Q: What does B2GP-PLYP-D3(BJ)//ωB97X-D3(BJ) give for the gas-phase dissociative ionization e⁻ + GaH3(thf) → GaH3 + THF⁺ + 2 e⁻ (thf: tetrahydrofuran) (remark: not checked against measurements)?
A: The thermodynamic threshold (T = 0 K) is 10.09 eV.

Q: What does ωB97M-V//ωB97X-D3(BJ) give for the gas-phase dissociative electron attachment e⁻ + MoCl(NCMe) → Mo(NCMe) + Cl⁻ (NCMe: acetonitrile) (remark: not checked against measurements; a ground state's spin is unsure)?
A: The thermodynamic threshold (T = 0 K) is 1.00 eV.

Task: estimate the PBE0-D3(BJ)//ωB97X-D3(BJ) result for the gas-phase ion-pair formation e⁻ + AlMe2(NHtBu) → AlMe2⁻ + NHtBu⁺ (rearranged) + e⁻ (remark: not checked against measurements).
Answer: thermodynamic threshold (T = 0 K) 8.32 eV

Task: estimate the PBE0-D3(BJ)//ωB97X-D3(BJ) result for the gas-phase ion-pair formation e⁻ + TiF4(NHMe2) → TiF3(NHMe2)⁺ + F⁻ + e⁻ (remark: not checked against measurements).
Answer: thermodynamic threshold (T = 0 K) 8.85 eV

Task: estimate the B2GP-PLYP-D3(BJ)//ωB97X-D3(BJ) result for the gas-phase dissociative ionization e⁻ + Zn(OMe) → Zn + OCH3⁺ (rearranged) + 2 e⁻ (remark: not checked against measurements).
Answer: thermodynamic threshold (T = 0 K) 8.37 eV

Task: estimate the r²SCAN-D4//ωB97X-D3(BJ) result for the gas-phase dissociative ionization e⁻ + MgCp(NCO) → MgCp + NCO⁺ + 2 e⁻ (remark: not checked against measurements).
Answer: thermodynamic threshold (T = 0 K) 16.43 eV

Task: estimate the PBE0-D3(BJ)//ωB97X-D3(BJ) result for dissociative ionization of gas-phase ZrCl2Br by electron impact to give ZrCl2⁺ + Br + 2e⁻ (remark: not checked against measurements).
Answer: thermodynamic threshold (T = 0 K) 11.78 eV

Q: What does B2GP-PLYP-D3(BJ)//ωB97X-D3(BJ) give for the gas-phase electron-impact dissociative ionization Al(allyl) + e⁻ → Al⁺ + allyl + 2e⁻ (remark: not checked against measurements)?
A: The thermodynamic threshold (T = 0 K) is 8.51 eV.

Task: estimate the CCSD(T)//ωB97X-D3(BJ) result for the gas-phase dissociative electron attachment e⁻ + SiCpCl → SiCp⁻ (rearranged) + Cl (remark: not checked against measurements; a ground state's spin is unsure).
Answer: thermodynamic threshold (T = 0 K) 3.72 eV

Q: What does PBE0-D3(BJ)//ωB97X-D3(BJ) give for dissociative ionization of gaseous RhHF2 into RhHF + F⁺ + 2 e⁻ by electron impact (remark: not checked against measurements)?
A: The thermodynamic threshold (T = 0 K) is 21.35 eV.

Q: What does PBE0-D3(BJ)//ωB97X-D3(BJ) give for the gas-phase DI process e⁻ + (SiF3)2O → 2e⁻ + SiF3O⁺ + SiF3 (parent molecule: hexafluorodisiloxane) (remark: not checked against measurements)?
A: The thermodynamic threshold (T = 0 K) is 18.75 eV.

Task: estimate the ωB97M-V//ωB97X-D3(BJ) result for the gas-phase dissociative electron attachment e⁻ + SbPhCl2 → SbPhCl + Cl⁻ (remark: not checked against measurements).
Answer: thermodynamic threshold (T = 0 K) -0.22 eV

Task: estimate the CCSD(T)//ωB97X-D3(BJ) result for the gas-phase ion-pair formation e⁻ + SnMe(NH2) → SnMe⁺ + NH2⁻ + e⁻ (remark: not checked against measurements).
Answer: thermodynamic threshold (T = 0 K) 9.31 eV

Task: estimate the CCSD(T)//ωB97X-D3(BJ) result for the gas-phase reaction e + MoO(NH2)2 → NH2⁺ + MoO(NH2) + 2e (remark: not checked against measurements; some of this molecule's thresholds have a large triples correction; a ground state's spin is unsure).
Answer: thermodynamic threshold (T = 0 K) 14.86 eV

Task: estimate the ωB97M-V//ωB97X-D3(BJ) result for the gas-phase ion-pair formation e⁻ + AlH2(SiMe3) → AlH(SiMe3)⁺ + H⁻ + e⁻ (remark: not checked against measurements).
Answer: thermodynamic threshold (T = 0 K) 8.63 eV

Q: What does r²SCAN-D4//ωB97X-D3(BJ) give for the gas-phase dissociative electron attachment e⁻ + BMe2(OMe) → BMe(OMe)⁻ + CH3 (remark: not checked against measurements)?
A: The thermodynamic threshold (T = 0 K) is 4.05 eV.